Simulation summary

Compound & System & Theory & Remark & Cl-Cl distance at the transition state (a bond that the reaction breaks) [Å] & Lower bound on the transition state's imaginary frequency [cm-1] \\
\hline
H-saturated diamond(100)-(2×1) dimer rows, one H per dimer atom & etch step Cl2(g) → 2 Cl (near the surface, with no covalent bond to it), with none of the surface's bonds parted (the first reaction of Cl2 near the C-C dimer bond of (*C)2(*CH)CH), lateral cell area of 1.01 nm² & r2SCAN+rVV10 & its electronic state is in doubt & 3.45 & 290 \\